Calculated properties

At the HSE06 + SOC level, electrons in the conduction band of Sr4Zn3F14 (P-62m) shows a thermopower S with 1e+18 carriers/cm³ at 900 K of -562 uV/K, a thermopower S with 1e+19 carriers/cm³ at 900 K of -364 uV/K and a thermopower S with 1e+20 carriers/cm³ at 900 K of -178 uV/K.
At the HSE06 + SOC level, hole carriers in Ba2TaO3N (Cmcm) shows a thermopower S with 1e+18 carriers/cm³ at 900 K of 626 uV/K, a thermopower S with 1e+19 carriers/cm³ at 900 K of 427 uV/K, a thermopower S with 1e+20 carriers/cm³ at 900 K of 230 uV/K and a thermopower S with 1e+21 carriers/cm³ at 900 K of 61 uV/K.
According to HSE06 + SOC, hole carriers in SnNS (P21/c) has a thermopower S with 1e+18 carriers/cm³ at 900 K of 658 uV/K, a thermopower S with 1e+19 carriers/cm³ at 900 K of 460 uV/K, a thermopower S with 1e+20 carriers/cm³ at 900 K of 265 uV/K and a thermopower S with 1e+21 carriers/cm³ at 900 K of 96 uV/K.
At the r²SCAN + SOC level, hole carriers in SrSnV2O8 (C2/c) shows a thermopower S with 1e+18 carriers/cm³ at 900 K of 820 uV/K, a thermopower S with 1e+19 carriers/cm³ at 900 K of 622 uV/K, a thermopower S with 1e+20 carriers/cm³ at 900 K of 424 uV/K and a thermopower S with 1e+21 carriers/cm³ at 900 K of 227 uV/K.
According to HSE06 + SOC, hole carriers in Mg3MoO6 (R-3) (remark: The holes are so heavy that they may hop rather than move in bands, which the calculation assumes) has a thermopower S with 1e+18 carriers/cm³ at 900 K of 844 uV/K, a thermopower S with 1e+19 carriers/cm³ at 900 K of 646 uV/K, a thermopower S with 1e+20 carriers/cm³ at 900 K of 448 uV/K and a thermopower S with 1e+21 carriers/cm³ at 900 K of 249 uV/K.
At the HSE06 + SOC level, electrons in the conduction band of CaTiO3 (Cmcm) shows a thermopower S with 1e+18 carriers/cm³ at 900 K of -744 uV/K, a thermopower S with 1e+19 carriers/cm³ at 900 K of -546 uV/K, a thermopower S with 1e+20 carriers/cm³ at 900 K of -350 uV/K and a thermopower S with 1e+21 carriers/cm³ at 900 K of -171 uV/K.
According to HSE06 + SOC, electrons in the conduction band of ilmenite NaSbO3 (R-3) has a thermopower S with 1e+18 carriers/cm³ at 900 K of -524 uV/K, a thermopower S with 1e+19 carriers/cm³ at 900 K of -327 uV/K and a thermopower S with 1e+20 carriers/cm³ at 900 K of -148 uV/K.
At the r²SCAN + SOC level, electrons in Li(H2SeO3)(HSeO3) (Pc) shows a thermopower S with 1e+18 carriers/cm³ at 900 K of -757 uV/K, a thermopower S with 1e+19 carriers/cm³ at 900 K of -559 uV/K, a thermopower S with 1e+20 carriers/cm³ at 900 K of -361 uV/K and a thermopower S with 1e+21 carriers/cm³ at 900 K of -169 uV/K.
According to r²SCAN + SOC, electrons in Bi3TaO7 (P-1) has a thermopower S with 1e+18 carriers/cm³ at 900 K of -756 uV/K, a thermopower S with 1e+19 carriers/cm³ at 900 K of -557 uV/K, a thermopower S with 1e+20 carriers/cm³ at 900 K of -358 uV/K and a thermopower S with 1e+21 carriers/cm³ at 900 K of -154 uV/K.
According to r²SCAN + SOC, electrons in the conduction band of BaPbSi2O6 (Cmcm) has a thermopower S with 1e+18 carriers/cm³ at 900 K of -723 uV/K, a thermopower S with 1e+19 carriers/cm³ at 900 K of -524 uV/K, a thermopower S with 1e+20 carriers/cm³ at 900 K of -326 uV/K and a thermopower S with 1e+21 carriers/cm³ at 900 K of -126 uV/K.
According to HSE06 + SOC, electrons in Rb2Au3Tl (Pmma) has a thermopower S with 1e+18 carriers/cm³ at 900 K of -14 uV/K, a thermopower S with 1e+19 carriers/cm³ at 900 K of -15 uV/K, a thermopower S with 1e+20 carriers/cm³ at 900 K of -19 uV/K and a thermopower S with 1e+21 carriers/cm³ at 900 K of -44 uV/K.
According to HSE06 + SOC, electrons in the conduction band of KBiSe2 (R-3m) has a thermopower S with 1e+18 carriers/cm³ at 900 K of -504 uV/K, a thermopower S with 1e+19 carriers/cm³ at 900 K of -318 uV/K and a thermopower S with 1e+20 carriers/cm³ at 900 K of -144 uV/K.
At the HSE06 + SOC level, electrons in half-Heusler ScPdSb (F-43m) shows a thermopower S with 1e+18 carriers/cm³ at 900 K of 37 uV/K, a thermopower S with 1e+19 carriers/cm³ at 900 K of -84 uV/K, a thermopower S with 1e+20 carriers/cm³ at 900 K of -308 uV/K and a thermopower S with 1e+21 carriers/cm³ at 900 K of -144 uV/K.
According to HSE06 + SOC, hole carriers in clinocervantite (SbO2) has a thermopower S with 1e+18 carriers/cm³ at 900 K of 761 uV/K, a thermopower S with 1e+19 carriers/cm³ at 900 K of 563 uV/K, a thermopower S with 1e+20 carriers/cm³ at 900 K of 365 uV/K and a thermopower S with 1e+21 carriers/cm³ at 900 K of 175 uV/K.
At the r²SCAN + SOC level, hole carriers in CdZn3S4 (P-43m) shows a thermopower S with 1e+18 carriers/cm³ at 900 K of 754 uV/K, a thermopower S with 1e+19 carriers/cm³ at 900 K of 556 uV/K, a thermopower S with 1e+20 carriers/cm³ at 900 K of 359 uV/K and a thermopower S with 1e+21 carriers/cm³ at 900 K of 173 uV/K.
According to r²SCAN + SOC, hole carriers in ZrPtGe (Pnma) (remark: The undoped crystal's own electrons and holes change the coefficient by 10 μV/K or more up to 10²⁰ per cm³ at 300 K, up to 10²¹ at 600 K and up to 10²¹ at 900 K, and the second set's often at heavier doping and lower temperature too. Those values, of which some even have their sign reversed, hang on the overlap, and on giving electrons and holes the same relaxation time. HSE06 gives these bands no gap) has a thermopower S with 1e+18 carriers/cm³ at 900 K of -21 uV/K, a thermopower S with 1e+19 carriers/cm³ at 900 K of -20 uV/K, a thermopower S with 1e+20 carriers/cm³ at 900 K of -10 uV/K and a thermopower S with 1e+21 carriers/cm³ at 900 K of 63 uV/K.